Calculated properties

r2SCAN gives NbCr3Ga2C2 [P3m1] a CIELAB lightness of 77, an a* value of 0.00, a yellowness (b*) of 4 and a colour coordinate C* (CIELAB) of 4. r2SCAN gives Pt5Cu2 [C2/c] a CIELAB lightness of 85, an a* value of 1, a yellowness (b*) of 3 and a colour coordinate C* (CIELAB) of 3. r2SCAN gives PtAlGe [F-43m] a CIELAB lightness of 70, an a* value of 6, a yellowness (b*) of 5 and a colour coordinate C* (CIELAB) of 8. r2SCAN gives MgHfPd3 [Cm] a CIELAB lightness of 75, an a* value of -1, a yellowness (b*) of -1 and a colour coordinate C* (CIELAB) of 2. r2SCAN predicts that Y2PtAu [Fm-3m] has a CIELAB lightness of 65, an a* value of 14, a yellowness (b*) of 6 and a colour coordinate C* (CIELAB) of 15. r2SCAN gives W2Zn9Ga3 [P-3m1] a CIELAB lightness of 70, an a* value of 1, a yellowness (b*) of -6 and a colour coordinate C* (CIELAB) of 6. r2SCAN gives Rh2PdCu9 [P4/mmm] a CIELAB lightness of 82, an a* value of 1, a yellowness (b*) of 4 and a colour coordinate C* (CIELAB) of 4. r2SCAN gives Ba3Nb4O12 [Im-3m] a CIELAB lightness of 22, an a* value of -5, a yellowness (b*) of -23 and a colour coordinate C* (CIELAB) of 23. r2SCAN+rVV10 gives Ag3HfS4 [P-43m] a CIELAB lightness of 43, an a* value of -4, a yellowness (b*) of -10 and a colour coordinate C* (CIELAB) of 10. r2SCAN predicts that Pd9Al2Bi [P4/mmm] has a CIELAB lightness of 84, an a* value of 0.00, a yellowness (b*) of 0.00 and a colour coordinate C* (CIELAB) of 0.00. r2SCAN gives MgRu2Al10 [Cmcm] a CIELAB lightness of 81, an a* value of -2, a yellowness (b*) of -2 and a colour coordinate C* (CIELAB) of 3. r2SCAN gives FrAuTl2 [Cmcm] a CIELAB lightness of 71, an a* value of -2, a yellowness (b*) of -1 and a colour coordinate C* (CIELAB) of 2.